Relaxed structures from a DFT study of these cases:
- bis(ethylcyclopentadienyl)ruthenium adsorbed on a full inhibitor layer of butyl(dimethylamino)dimethylsilane (bound by SiMe2(nBu)(NMe2) → SiC8H20N* + ½ H2; 1.3 per nm²) on bare Cu(111)
- the reaction Ru(EtCp)2 → C14H17Ru* + H* (by C-H scission; Ru(EtCp)2 = bis(ethylcyclopentadienyl)ruthenium) at a full inhibitor layer of butyl(dimethylamino)dimethylsilane (bound by SiMe2(nBu)(NMe2) → SiC8H20N* + ½ H2; 1.3 per nm²) on bare Cu(111)
- the reaction [C8H20NSi]* + Ru(EtCp)2 → EtCp* + [C8H20NSi]Ru(EtCp)* (Ru(EtCp)2 = bis(ethylcyclopentadienyl)ruthenium) at a full inhibitor layer of butyl(dimethylamino)dimethylsilane (bound by SiMe2(nBu)(NMe2) → SiC8H20N* + ½ H2; 1.3 per nm²) on bare Cu(111)
- bis(ethylcyclopentadienyl)ruthenium adsorbed on a full inhibitor layer of butyl(dimethylamino)dimethylsilane (bound by SiMe2(nBu)(NMe2) → SiC8H20N* + ½ H2; 1.3 per nm²), less one molecule per cell, on bare Cu(111)
- the reaction Ru(EtCp)2 → C14H17Ru* + H* (by C-H scission; Ru(EtCp)2 = bis(ethylcyclopentadienyl)ruthenium) at a full inhibitor layer of butyl(dimethylamino)dimethylsilane (bound by SiMe2(nBu)(NMe2) → SiC8H20N* + ½ H2; 1.3 per nm²), less one molecule per cell, on bare Cu(111)
- the reaction [C8H20NSi]* + Ru(EtCp)2 → EtCp* + [C8H20NSi]Ru(EtCp)* (Ru(EtCp)2 = bis(ethylcyclopentadienyl)ruthenium) at a full inhibitor layer of butyl(dimethylamino)dimethylsilane (bound by SiMe2(nBu)(NMe2) → SiC8H20N* + ½ H2; 1.3 per nm²), less one molecule per cell, on bare Cu(111)

They can include metastable forms and reference structures, such as a clean host or a free molecule. Learned potentials proposed many of the starting structures, and made any amorphous part.

A slab (C30Cu108H58N2RuSi2), relaxed in r2SCAN+rVV10 with the first 54 atoms held:
201
Lattice="13.0813 0 0 -6.5407 11.3288 0 0 0 27.5" pbc="T T F"
Cu 2.907 0 6
Cu 7.267 0 6
Cu 11.628 0 6
Cu 0.727 1.259 6
Cu 5.087 1.259 6
Cu 9.448 1.259 6
Cu -1.454 2.518 6
Cu 2.907 2.518 6
Cu 7.267 2.518 6
Cu 0.727 3.776 6
Cu 5.087 3.776 6
Cu 9.448 3.776 6
Cu -1.454 5.035 6
Cu 2.907 5.035 6
Cu 7.267 5.035 6
Cu -3.634 6.294 6
Cu 0.727 6.294 6
Cu 5.087 6.294 6
Cu -1.454 7.553 6
Cu 2.907 7.553 6
Cu 7.267 7.553 6
Cu -3.634 8.811 6
Cu 0.727 8.811 6
Cu 5.087 8.811 6
Cu -5.814 10.07 6
Cu -1.453 10.07 6
Cu 2.907 10.07 6
Cu 1.454 0 8.055
Cu 5.814 0 8.055
Cu 10.174 0 8.055
Cu -0.727 1.259 8.055
Cu 3.634 1.259 8.055
Cu 7.994 1.259 8.055
Cu 1.454 2.518 8.055
Cu 5.814 2.518 8.055
Cu 10.174 2.518 8.055
Cu -0.727 3.776 8.055
Cu 3.634 3.776 8.055
Cu 7.994 3.776 8.055
Cu -2.907 5.035 8.055
Cu 1.454 5.035 8.055
Cu 5.814 5.035 8.055
Cu -0.727 6.294 8.055
Cu 3.634 6.294 8.055
Cu 7.994 6.294 8.055
Cu -2.907 7.553 8.055
Cu 1.454 7.553 8.055
Cu 5.814 7.553 8.055
Cu -5.087 8.811 8.055
Cu -0.727 8.811 8.055
Cu 3.634 8.811 8.055
Cu -2.907 10.07 8.055
Cu 1.454 10.07 8.055
Cu 5.814 10.07 8.055
Cu 2.192 8.804 10.05
Cu 2.17 1.241 10.092
Cu 10.894 1.234 10.086
Cu -0.013 2.5 10.076
Cu 4.363 2.486 10.098
Cu 8.721 2.502 10.072
Cu -2.164 3.79 10.124
Cu 2.173 3.768 10.067
Cu 6.542 3.76 10.065
Cu -0.009 5.03 10.081
Cu 4.356 5.036 10.073
Cu 8.731 5.035 10.119
Cu -2.206 6.281 10.121
Cu 2.166 6.302 10.114
Cu 6.529 6.284 10.084
Cu 8.714 7.513 10.116
Cu 0.004 7.551 10.069
Cu -2.177 8.804 10.104
Cu 6.506 8.801 10.132
Cu -4.378 10.065 10.098
Cu -0.007 10.085 10.141
Cu -2.203 11.322 10.074
Cu 2.15 11.307 10.149
Cu 6.526 11.309 10.097
Cu 6.524 1.222 10.159
Cu 4.369 7.57 10.156
Cu 4.365 10.03 10.159
Cu 0.701 1.233 12.126
Cu 9.469 1.252 12.11
Cu 2.872 2.527 12.089
Cu 7.274 2.535 12.087
Cu 11.628 2.5 12.118
Cu 0.725 3.719 12.083
Cu 9.451 3.738 12.098
Cu 5.08 3.751 12.07
Cu 2.9 5.013 12.079
Cu 7.237 5.013 12.091
Cu 0.718 6.249 12.126
Cu 5.08 6.256 12.125
Cu 7.229 7.523 12.109
Cu -1.44 7.576 12.097
Cu -3.676 8.783 12.067
Cu 0.757 8.83 12.08
Cu -1.484 10.073 12.121
Cu 7.241 10.052 12.138
Cu 5.079 11.315 12.142
Cu 5.027 1.229 12.204
Cu -1.424 5.049 12.206
Cu 2.902 7.533 12.16
Cu 2.919 10.044 12.161
Cu -3.672 11.326 12.155
Cu 9.424 6.246 12.3
Cu 7.288 0.049 12.38
Cu 5.088 8.732 12.601
H 2.153 8.772 13.052
C -0.7 6.368 13.828
C 4.405 0.121 13.877
H -0.83 7.466 13.982
H -1.958 10.367 14.07
H 2.459 4.95 14.233
H 0.316 6.191 14.229
H 3.383 0.284 14.261
H 6.274 3.126 14.383
H 4.935 5.176 14.395
H 8.405 8.003 14.443
H 3.737 2.969 14.503
H 10.854 3.3 14.543
N -3.533 6.215 14.52
N 7.204 0.162 14.64
H 0.227 3.74 14.57
H 7.52 5.623 14.62
H -2.937 8.245 14.61
C 5.268 8.914 14.561
H 0.091 9.452 14.646
H 8.26 1.987 14.79
H 8.68 4.316 14.826
H 4.404 10.966 14.752
H 9.264 0.54 14.852
C -3.775 7.612 14.92
H 1.81 9.74 14.94
H -0.607 1.453 14.989
H 1.86 1.877 14.994
H 2.924 6.478 15.019
Si 5.607 0.842 15.099
C 2.933 5.391 15.126
C 8.483 5.36 15.071
Si -1.9 5.712 15.076
C 0.805 10.112 15.145
C 8.315 0.969 15.176
C 5.738 2.703 15.247
C 5.03 10.194 15.175
C 4.354 3.338 15.338
C 4.345 4.856 15.27
C -1.781 3.879 15.363
H 6.502 7.229 15.366
C -0.306 3.498 15.503
C 6.147 8.24 15.487
C -0.128 2.023 15.794
C 1.326 1.606 15.91
H 1.429 0.527 16.047
H 2.298 5.106 15.97
H -3.893 7.688 16.004
H 6.333 2.951 16.136
H 4.846 5.291 16.14
H 8.398 5.469 16.164
H 0.634 10.063 16.225
H 8.31 0.996 16.276
H 3.845 3.012 16.252
H 10.755 3.609 16.278
H 0.175 4.09 16.293
C 5.819 10.336 16.354
H 1.613 7.882 16.463
C 6.545 9.124 16.556
H -0.676 1.791 16.713
H 1.818 2.11 16.747
C -1.566 6.535 16.735
H -1.458 7.62 16.654
Ru 4.429 8.765 16.742
C 5.127 0.223 16.811
H -1.621 10.48 16.829
H 5.856 11.194 17.001
H 4.211 0.734 17.122
H -0.631 6.15 17.151
C 2.378 8.083 17.197
H -4.509 9.095 17.174
H 3.353 6.089 17.452
H -2.355 6.33 17.466
H 5.891 0.434 17.566
C 7.583 8.933 17.621
C 3.301 7.129 17.718
H 2.106 10.259 17.698
C 2.634 9.331 17.844
H 6.197 6.084 17.919
H 7.578 7.896 17.971
H -5.437 10.925 18.477
C 4.135 7.766 18.681
H 5.03 5.065 18.761
C 3.72 9.135 18.751
C -5.623 9.897 18.796
C 5.777 5.85 18.9
H 6.462 9.863 19.237
H 4.142 9.89 19.398
H 6.57 5.441 19.529
C 5.167 7.095 19.533
H -4.893 9.657 19.572
H 5.955 7.811 19.779
H 4.704 6.822 20.49

A slab (C30Cu108H58N2RuSi2), relaxed in r2SCAN+rVV10 with the first 54 atoms held:
201
Lattice="13.0813 0 0 -6.5407 11.3288 0 0 0 27.5" pbc="T T F"
Cu 2.907 0 6
Cu 7.267 0 6
Cu 11.628 0 6
Cu 0.727 1.259 6
Cu 5.087 1.259 6
Cu 9.448 1.259 6
Cu -1.454 2.518 6
Cu 2.907 2.518 6
Cu 7.267 2.518 6
Cu 0.727 3.776 6
Cu 5.087 3.776 6
Cu 9.448 3.776 6
Cu -1.454 5.035 6
Cu 2.907 5.035 6
Cu 7.267 5.035 6
Cu -3.634 6.294 6
Cu 0.727 6.294 6
Cu 5.087 6.294 6
Cu -1.454 7.553 6
Cu 2.907 7.553 6
Cu 7.267 7.553 6
Cu -3.634 8.811 6
Cu 0.727 8.811 6
Cu 5.087 8.811 6
Cu -5.814 10.07 6
Cu -1.453 10.07 6
Cu 2.907 10.07 6
Cu 1.454 0 8.055
Cu 5.814 0 8.055
Cu 10.174 0 8.055
Cu -0.727 1.259 8.055
Cu 3.634 1.259 8.055
Cu 7.994 1.259 8.055
Cu 1.454 2.518 8.055
Cu 5.814 2.518 8.055
Cu 10.174 2.518 8.055
Cu -0.727 3.776 8.055
Cu 3.634 3.776 8.055
Cu 7.994 3.776 8.055
Cu -2.907 5.035 8.055
Cu 1.454 5.035 8.055
Cu 5.814 5.035 8.055
Cu -0.727 6.294 8.055
Cu 3.634 6.294 8.055
Cu 7.994 6.294 8.055
Cu -2.907 7.553 8.055
Cu 1.454 7.553 8.055
Cu 5.814 7.553 8.055
Cu -5.087 8.811 8.055
Cu -0.727 8.811 8.055
Cu 3.634 8.811 8.055
Cu -2.907 10.07 8.055
Cu 1.454 10.07 8.055
Cu 5.814 10.07 8.055
Cu 2.182 8.8 10.042
Cu 2.18 1.246 10.095
Cu 10.901 1.226 10.1
Cu -0.009 2.52 10.089
Cu 4.364 2.49 10.116
Cu 8.714 2.51 10.07
Cu -2.176 3.783 10.114
Cu 2.162 3.77 10.089
Cu 6.537 3.767 10.082
Cu -0.011 5.03 10.086
Cu 4.355 5.025 10.072
Cu 8.726 5.038 10.13
Cu -2.193 6.264 10.127
Cu 2.164 6.289 10.112
Cu 6.532 6.275 10.08
Cu 0.013 7.541 10.088
Cu 8.731 7.512 10.099
Cu 4.37 7.571 10.147
Cu -2.182 8.82 10.067
Cu 6.532 8.796 10.107
Cu 4.355 10.048 10.123
Cu -4.387 10.074 10.115
Cu 0.001 10.077 10.147
Cu -2.191 11.325 10.076
Cu 2.143 11.313 10.129
Cu 6.529 11.316 10.09
Cu 6.519 1.23 10.159
Cu -1.45 7.588 12.038
Cu -3.668 8.769 12.048
Cu 2.877 0 12.148
Cu 9.449 1.248 12.089
Cu 0.72 1.27 12.104
Cu 2.874 2.545 12.112
Cu 7.262 2.538 12.1
Cu 11.618 2.473 12.105
Cu 9.443 3.745 12.109
Cu 0.721 3.757 12.144
Cu 5.086 3.757 12.119
Cu 2.93 5.022 12.097
Cu 7.262 5.009 12.139
Cu 5.095 6.256 12.113
Cu 2.891 7.533 12.136
Cu 7.286 7.475 12.085
Cu 0.728 8.8 12.138
Cu 2.866 10.044 12.111
Cu -1.474 10.063 12.117
Cu 5.014 1.226 12.23
Cu -1.413 5.001 12.212
Cu 0.704 6.263 12.165
Cu 7.251 10.071 12.167
Cu 5.084 11.312 12.174
Cu 7.257 0.051 12.346
Cu -3.586 6.254 12.319
Cu 5.108 8.772 12.305
H 2.175 8.779 13.068
C -0.281 5.267 13.947
C 5.756 9.829 13.875
C -2.187 11.294 13.863
H -1.896 10.229 14.029
H 0.304 6.177 14.195
H -3.24 11.325 14.202
H 0.353 4.427 14.277
H 3.517 6.561 14.361
H 7.728 8.864 14.396
H 5.243 3.153 14.503
H -3.354 8.409 14.474
H 3.944 11.009 14.502
H 2.618 2.929 14.639
N -3.038 6.323 14.647
H -1.661 7.928 14.58
N 7.096 0.317 14.693
H 9.068 1.059 14.709
H 7.822 2.296 14.695
C 6.901 9.485 14.712
H -1.621 2.833 14.769
H 9.811 3.346 14.77
C 4.913 10.613 14.767
H 8.004 6.764 14.945
H 0.272 9.56 14.943
H 1.951 10.077 14.853
H 8.395 5.046 14.988
C -2.665 7.709 14.962
C 8.081 1.318 15.104
Si -1.705 5.216 15.147
Si 5.414 0.76 15.164
C 0.969 10.347 15.245
C 10.747 3.454 15.332
C 8.75 6.037 15.279
C 3.909 6.866 15.324
H 5.884 5.826 15.378
C 5.244 2.613 15.461
H 2.654 1.466 15.598
C 2.686 2.559 15.674
Ru 5.147 8.656 15.671
C 5.173 6.48 15.865
H 0.547 2.693 16.015
H 6.142 2.953 15.992
H -2.684 7.903 16.044
C 6.789 10.075 16.008
C 5.542 10.769 16.037
H 2.286 8.166 16.142
H 8.155 1.387 16.2
C 4.007 3.011 16.28
C 3.258 7.715 16.265
H 1.031 10.373 16.343
H 3.987 4.102 16.386
H 8.813 6.088 16.376
C 1.481 3.033 16.47
H 1.46 4.125 16.523
H 10.411 1.793 16.649
C 10.587 2.87 16.741
H -0.458 6.737 16.688
C -1.091 5.855 16.814
H -1.457 10.194 16.785
H -4.412 10.664 16.761
C -1.462 11.285 16.836
H 5.138 11.306 16.883
H 8.533 3.473 16.981
H -4.842 9.015 17.14
C -5.249 10.03 17.078
H 4.101 0.264 17.211
C 5.305 7.071 17.165
H 4.093 2.611 17.298
H -1.556 2.967 17.299
H -0.483 5.091 17.305
C 4.117 7.84 17.4
H 1.513 2.652 17.496
H -1.899 6.122 17.501
H 5.82 0.263 17.582
C 9.453 3.456 17.577
H 7.373 6.945 17.663
H 9.667 4.499 17.827
H 6.406 4.653 17.95
C 6.402 6.815 18.147
H 3.914 8.413 18.294
H 0.501 0.212 18.418
C -5.742 10.49 18.443
H 8.973 1.62 18.623
C 6.313 5.406 18.736
H 6.473 9.907 18.761
C 9.223 2.66 18.854
H 6.35 7.558 18.948
H 5.352 5.25 19.231
H -4.961 10.383 19.198
H 10.123 2.649 19.474
H 8.409 3.074 19.451
H 7.107 5.236 19.466

A slab (C16Cu108H40N2Si2), relaxed in r2SCAN+rVV10 with the first 54 atoms held:
168
Lattice="13.0813 0 0 -6.5407 11.3288 0 0 0 25" pbc="T T F"
Cu 2.907 0 6
Cu 7.267 0 6
Cu 11.628 0 6
Cu 0.727 1.259 6
Cu 5.087 1.259 6
Cu 9.448 1.259 6
Cu -1.454 2.518 6
Cu 2.907 2.518 6
Cu 7.267 2.518 6
Cu 0.727 3.776 6
Cu 5.087 3.776 6
Cu 9.448 3.776 6
Cu -1.454 5.035 6
Cu 2.907 5.035 6
Cu 7.267 5.035 6
Cu -3.634 6.294 6
Cu 0.727 6.294 6
Cu 5.087 6.294 6
Cu -1.454 7.553 6
Cu 2.907 7.553 6
Cu 7.267 7.553 6
Cu -3.634 8.811 6
Cu 0.727 8.811 6
Cu 5.087 8.811 6
Cu -5.814 10.07 6
Cu -1.453 10.07 6
Cu 2.907 10.07 6
Cu 1.454 0 8.056
Cu 5.814 0 8.056
Cu 10.174 0 8.056
Cu -0.727 1.259 8.056
Cu 3.634 1.259 8.056
Cu 7.994 1.259 8.056
Cu 1.454 2.518 8.056
Cu 5.814 2.518 8.056
Cu 10.174 2.518 8.056
Cu -0.727 3.776 8.056
Cu 3.634 3.776 8.056
Cu 7.994 3.776 8.056
Cu -2.907 5.035 8.056
Cu 1.454 5.035 8.056
Cu 5.814 5.035 8.056
Cu -0.727 6.294 8.056
Cu 3.634 6.294 8.056
Cu 7.994 6.294 8.056
Cu -2.907 7.553 8.056
Cu 1.454 7.553 8.056
Cu 5.814 7.553 8.056
Cu -5.087 8.811 8.056
Cu -0.727 8.811 8.056
Cu 3.634 8.811 8.056
Cu -2.907 10.07 8.056
Cu 1.454 10.07 8.056
Cu 5.814 10.07 8.056
Cu 2.174 1.244 10.101
Cu 10.894 1.247 10.083
Cu -0.009 2.508 10.082
Cu 4.365 2.482 10.115
Cu 8.716 2.505 10.074
Cu -2.168 3.791 10.129
Cu 2.177 3.772 10.081
Cu 6.535 3.759 10.075
Cu -0.016 5.03 10.097
Cu 4.353 5.026 10.084
Cu 8.722 5.039 10.128
Cu -2.21 6.279 10.131
Cu 2.155 6.286 10.114
Cu 6.525 6.281 10.087
Cu -0.01 7.536 10.081
Cu 4.358 7.543 10.091
Cu 8.719 7.511 10.121
Cu -2.176 8.799 10.112
Cu 2.183 8.8 10.077
Cu 6.535 8.803 10.084
Cu -4.365 10.068 10.095
Cu -0.01 10.081 10.136
Cu 4.359 10.061 10.088
Cu -2.196 11.319 10.082
Cu 2.142 11.315 10.133
Cu 6.53 11.32 10.089
Cu 6.522 1.222 10.159
Cu 0.704 1.237 12.134
Cu 9.466 1.255 12.1
Cu 2.877 2.526 12.105
Cu 7.264 2.519 12.096
Cu 11.633 2.5 12.119
Cu 0.731 3.731 12.097
Cu 9.434 3.744 12.102
Cu 5.073 3.757 12.102
Cu 2.907 5.023 12.122
Cu 7.219 5.014 12.104
Cu 5.066 6.273 12.139
Cu 2.908 7.533 12.132
Cu 7.214 7.543 12.107
Cu -1.452 7.554 12.121
Cu -3.682 8.781 12.079
Cu 0.756 8.804 12.069
Cu 5.076 8.796 12.139
Cu 2.934 10.04 12.109
Cu -1.485 10.055 12.134
Cu 7.243 10.056 12.126
Cu 5.081 11.315 12.133
Cu 5.047 1.205 12.222
Cu -1.443 5.046 12.222
Cu 0.74 6.263 12.164
Cu -3.672 11.323 12.152
Cu 9.385 6.26 12.34
Cu 0.773 11.326 12.358
C 4.497 0.047 13.9
C -0.856 6.22 13.877
H -0.959 7.318 14.037
H -1.907 10.28 14.06
H 3.474 0.227 14.269
H 3.436 2.947 14.273
H 0.157 6.003 14.263
H 6.097 3.014 14.355
N 7.3 0 14.622
H 10.181 3.279 14.608
N 9.405 6.233 14.631
H 8.333 8.053 14.627
H 1.788 9.484 14.608
H 9.389 0.259 14.74
H 8.462 1.761 14.748
H -1.179 3.368 14.703
H 7.323 5.91 14.691
H -2.997 8.241 14.729
H 8.293 4.44 14.795
H 0.036 9.336 14.759
Si 5.718 0.706 15.141
C 8.476 0.734 15.115
C 8.237 5.48 15.117
Si -2.077 5.559 15.119
C -3.839 7.632 15.07
C 0.9 9.929 15.069
C -2.091 3.681 15.233
C 5.881 2.566 15.338
H 1.303 3.741 15.254
H 2.541 5 15.319
C 3.331 2.989 15.372
H 3.003 1.99 15.679
C 2.261 4.015 15.708
H 6.773 2.748 15.949
H 4.872 4.388 15.875
C 4.694 3.311 15.977
H 8.518 0.741 16.215
H 8.156 5.516 16.213
H -3.916 7.706 16.163
H 1.002 9.863 16.16
H 11.101 1.931 16.471
C 10.968 3.011 16.612
H -1.354 7.349 16.696
C 5.315 0.03 16.849
H 8.827 2.992 16.809
H 2.115 4.104 16.789
C -1.597 6.287 16.788
H -1.384 10.278 16.849
H 4.666 3.109 17.055
H 4.398 0.495 17.219
H -1.25 3.341 17.202
H -0.699 5.78 17.152
C 9.699 3.238 17.424
H 6.107 0.255 17.57
H -2.366 6.186 17.557
H 9.6 4.298 17.672
H 9.726 1.343 18.478
C 9.672 2.412 18.703
H 8.762 2.587 19.279
H 10.524 2.654 19.342

A slab (C16Cu108H40N2Si2), relaxed in r2SCAN+rVV10 with the first 54 atoms held:
168
Lattice="13.0813 0 0 -6.5407 11.3288 0 0 0 25" pbc="T T F"
Cu 2.907 0 6
Cu 7.267 0 6
Cu 11.628 0 6
Cu 0.727 1.259 6
Cu 5.087 1.259 6
Cu 9.448 1.259 6
Cu -1.454 2.518 6
Cu 2.907 2.518 6
Cu 7.267 2.518 6
Cu 0.727 3.776 6
Cu 5.087 3.776 6
Cu 9.448 3.776 6
Cu -1.454 5.035 6
Cu 2.907 5.035 6
Cu 7.267 5.035 6
Cu -3.634 6.294 6
Cu 0.727 6.294 6
Cu 5.087 6.294 6
Cu -1.454 7.553 6
Cu 2.907 7.553 6
Cu 7.267 7.553 6
Cu -3.634 8.811 6
Cu 0.727 8.811 6
Cu 5.087 8.811 6
Cu -5.814 10.07 6
Cu -1.453 10.07 6
Cu 2.907 10.07 6
Cu 1.454 0 8.056
Cu 5.814 0 8.056
Cu 10.174 0 8.056
Cu -0.727 1.259 8.056
Cu 3.634 1.259 8.056
Cu 7.994 1.259 8.056
Cu 1.454 2.518 8.056
Cu 5.814 2.518 8.056
Cu 10.174 2.518 8.056
Cu -0.727 3.776 8.056
Cu 3.634 3.776 8.056
Cu 7.994 3.776 8.056
Cu -2.907 5.035 8.056
Cu 1.454 5.035 8.056
Cu 5.814 5.035 8.056
Cu -0.727 6.294 8.056
Cu 3.634 6.294 8.056
Cu 7.994 6.294 8.056
Cu -2.907 7.553 8.056
Cu 1.454 7.553 8.056
Cu 5.814 7.553 8.056
Cu -5.087 8.811 8.056
Cu -0.727 8.811 8.056
Cu 3.634 8.811 8.056
Cu -2.907 10.07 8.056
Cu 1.454 10.07 8.056
Cu 5.814 10.07 8.056
Cu 4.366 0.018 10.133
Cu 2.175 1.246 10.089
Cu 6.524 1.242 10.105
Cu 10.895 1.249 10.083
Cu -0.006 2.506 10.085
Cu 4.357 2.501 10.108
Cu 8.699 2.501 10.105
Cu -2.167 3.792 10.122
Cu 2.176 3.769 10.088
Cu 6.535 3.753 10.09
Cu -0.016 5.028 10.099
Cu 4.365 5.004 10.116
Cu 8.731 5.041 10.125
Cu -2.209 6.28 10.145
Cu 2.159 6.283 10.112
Cu 6.526 6.284 10.08
Cu -0.009 7.534 10.094
Cu 4.351 7.541 10.088
Cu 8.721 7.518 10.134
Cu -2.181 8.783 10.109
Cu 2.179 8.797 10.091
Cu 6.532 8.804 10.085
Cu -4.368 10.057 10.079
Cu -0.011 10.056 10.082
Cu 4.353 10.058 10.097
Cu 2.175 11.315 10.09
Cu 6.531 11.319 10.093
Cu 0.71 1.228 12.133
Cu 9.455 1.224 12.121
Cu 2.863 2.496 12.115
Cu 11.63 2.495 12.104
Cu 0.727 3.733 12.106
Cu 9.44 3.742 12.1
Cu 2.898 5.011 12.129
Cu 7.236 5.03 12.074
Cu 5.065 6.281 12.13
Cu 2.899 7.534 12.137
Cu 7.209 7.558 12.105
Cu -3.651 8.822 12.1
Cu 0.742 8.808 12.11
Cu 5.066 8.796 12.138
Cu 2.91 10.048 12.143
Cu -1.453 10.059 12.113
Cu 7.25 10.055 12.125
Cu -3.657 11.315 12.118
Cu 0.74 11.276 12.104
Cu 5.078 11.309 12.13
Cu 7.281 2.48 12.153
Cu 5.068 3.754 12.172
Cu -1.456 5.045 12.226
Cu 0.737 6.262 12.159
Cu -1.45 7.554 12.154
Cu 5.076 1.266 12.266
Cu 9.369 6.289 12.351
C 5.809 2.323 13.909
C -0.955 6.18 13.905
H 6.876 2.095 14.114
H 5.717 3.41 14.124
H -1.019 7.28 14.085
H 0.04 5.929 14.301
H 10.004 3.328 14.421
H -0.585 3.052 14.588
N 9.299 6.355 14.58
H -4.725 8.249 14.576
H -2.918 10.906 14.629
H 2.604 2.348 14.657
H 3.882 4.487 14.739
H 8.061 4.642 14.714
H 7.2 6.188 14.727
H -2.965 8.316 14.711
H 11.02 1.063 14.766
H 0.431 0.756 14.925
H 2.696 6.716 14.967
C -3.853 7.763 15.025
H -1.217 10.538 14.951
H 1.428 4.563 15.064
Si -2.243 5.574 15.107
C 8.095 5.668 15.084
C 10.561 3.73 15.283
C -2.078 11.118 15.301
Si 4.858 1.622 15.37
C 3.245 2.576 15.526
C -1.238 2.915 15.466
C 11.58 1.424 15.641
C 3.421 4.087 15.656
C -0.222 0.615 15.794
H 7.572 2.632 15.899
C 2.113 4.838 15.877
C 2.3 6.348 15.92
H 6.11 10.875 15.874
H 1.362 6.875 16.112
H -3.942 7.832 16.117
H 9.909 3.585 16.156
H 8.069 5.653 16.183
H -0.665 3.288 16.324
H -2.345 10.755 16.299
H 2.69 2.191 16.393
H 10.924 1.269 16.506
H 4.12 4.316 16.47
H 0.338 0.923 16.682
H 3.009 6.635 16.701
N 5.812 1.915 16.791
H 1.644 4.483 16.803
C -1.799 6.203 16.819
H -1.549 7.266 16.825
C 7.153 2.435 16.885
H -0.92 5.66 17.178
H 7.826 1.728 17.393
H 7.184 3.378 17.455
H -2.603 6.036 17.542
H 4.245 1.207 18
C 5.256 1.606 18.091
H 5.862 0.858 18.623
H 5.201 2.499 18.731
